DFT results

Crystal	Space group	Case	Method	Remark	Surface energy σ [J/m²]
Pt2GeSi2	P21/m	(010) surface, 3.6 Å film	PBEsol	-	1.16
Ti2Ni2Al(100) surface	P4/mbm	13.4 Å film	HSE06	doubtful: it includes the strain energy of another functional's geometry	2.50
La2SbO2	I4/mmm	(101) surface, 3.8 Å film	r²SCAN+SOC	doubtful: it includes the strain energy of another functional's geometry	0.79
NiSn4	P4/nbm	(100) surface, 9.4 Å film	HSE06	doubtful: it includes the strain energy of another functional's geometry	0.65